Computed values

PET-OMat-S (machine-learned potential) gives Cd₃MgSe₂Te₂ [P3m1, no. 156] a V/N of 32.6 A^3/atom.
SevenNet-0 (machine-learned potential) gives AlMg₃Pt₄ [I4/mmm, no. 139] a V/N of 15.6 A^3/atom.